Calculated properties

AuIn4 (Ccce)
functional: MACE-MPA-0 (machine-learned potential)
enthalpy of formation: -0.1 eV per atom

Y2PtZn (P4/mmm), neutral Zn vacancy, relative to the pure elements, supercell of 32 atoms
functional: GGA-PBE
formation energy: 1.2 eV

CsKO (F-43m)
functional: DFT-LDA
enthalpy of formation: -1.2 eV per atom

Fe2Ni(110) (Cmme), t_film = 3.5 Å
functional: r2SCAN meta-GGA
remark: doubtful: it includes the strain energy of another functional's geometry
surface energy: 2.4 J m⁻²

Zr2CN (R-3m), (10-10) surface, 3.8 Å film
functional: PET-MAD-S 1.6 (machine-learned potential)
surface energy: 2.8 J m⁻²

SrAg2Si2(100) (I4/mmm), t_film = 4.3 Å
functional: DFT-LDA
mean NN distance: 2.537 Å
separation of the film's two opposite outermost atomic planes: 2.226 Å
separation of the closest pair of atoms: 2.311 Å

Ti2GeSi3 (P2/c), (010) surface, 8.3 Å film
functional: WC
remark: doubtful: it includes the strain energy of another functional's geometry
surface energy: 1.7 J m⁻²

In2Ga2AlAs5 (R3m)
functional: GGA-PBE
remark: without LO-TO splitting
top zone-centre optical mode: 349 cm-1

SnSi2 (C2/m), As substitutional on Sn (next to 1 Si and 3 Sn), x_As = 12.5%
functional: GGA-PBE
electronic density of states near the Fermi level (within about 0.4 eV): 0.183 states/eV per atom

Bi3SbS6, sheet
functional: GGA-PBEsol
remark: doubtful
ionization potential (IP): 6.1 eV

Zn3S2Se (R3m)
functional: HSEsol
computed direct gap E_g,dir: 2.697 eV

InGaSSe (P3m1), sheet, 3 layers
functional: PBE+D3(BJ)
remark: doubtful
electron affinity (EA): 4.8 eV